Calculated properties

When a surface Ir atom (bonded to H and 9 Ir; 1.2 Å below the adsorbate-free surface's top heavy atom) beside reacted B2H6 (split into B2H4 (on Ir and O) and 2 × H (on Ir)) on (2×2)-O_fcc/Ir(111) at θ_O = 0.25 (surface coverage 0.98 nm⁻²) is calculated with r²SCAN on r²SCAN+rVV10 geometries (remark: other products may be lower), the ground-state Bader charge of Ir is 0.00 e and the Bader atomic charge q(Ir) in the core-hole final state, hole charge counted is -0.19 e.